Calculated properties

* Ba2CaRuO6 [Fm-3m], (110) surface, 8.8 Å film: vdW-DF2 (remark: not the ground state) DOS within ~0.2 eV of EF 0.209 states/eV per atom, near-EF spin polarization 93.07 %, highest spin magnetic moment among all atomic sites 1.768 μ_B
* Nb₄SbSe₈(001) surface [F4̄3m, no. 216], 5.3-Å-thick slab: PET-MAD-S 1.6 (machine-learned potential) surface energy 0.2 J m⁻²